## (111) CdS surface (F-43m, No. 216), 20.4 Å thick slab, stepped cut, 8.31 × 8.31 Å surface cell, γ = 60°, topmost Cd atom on one of the two faces
r2SCAN meta-GGA results
remark: may depend on the slab's thickness
QTAIM charge (lower of the 2 different values it takes): 0.86 e
Bader partial charge Q_B (max. of 2 distinct values): 0.92 e
nearest-neighbor Cd–S distance (smaller of 2 distinct values): 2.444 Å
d_min(Cd–S), higher of 2 distinct values: 2.508 Å

## (10-10) HfB2 surface (P6/mmm, No. 191), AlB2-structured slab, 16.3 Å thick, cut with steps, 4.69 by 4.69 Å periodic cell, inter-axis angle 96°, on one of the two faces, the B atom 1.69 Å below the topmost atom
r2SCAN meta-GGA results
remark: r2SCAN probably overstates the clean faces' magnetism
net Bader charge: -1.20 e
minimum B-B distance: 1.805 Å

## ZnO (P63mc), (0001) surface, wurtzite structure, 20.9 Å slab, with a stepped cut in a cell of 6.48 × 6.48 Å at 60°, on one of the slab's two faces, for the O atom 0.95 Å below the outermost atom
r2SCAN meta-GGA results
remark: may depend on the slab's thickness
net Bader charge: -1.22 e
shortest oxygen-zinc distance: 1.879 Å

## (111) TiSrO3 surface (Pm-3m, No. 221), cubic perovskite, 15.8 Å slab, stepped surface, 5.52 × 9.57 Å surface cell, Ti atom 1.47 Å below the outermost atom
r2SCAN meta-GGA results
remark: in r2SCAN the structure is unstable, or nearly so, even before it's strained; may depend on the slab's thickness
net Bader charge: 2.17 e
shortest titanium-oxygen distance: 1.765 Å

## (10-10) MoC surface (P-6m2, No. 187), stepped WC-type slab (17.7 Å thick, 5.64 × 5.82 Å lateral cell), one of its two surfaces, C at 1.43 Å depth below the top atom
r2SCAN meta-GGA results
net Bader charge: -1.37 e
shortest carbon-molybdenum distance: 2.173 Å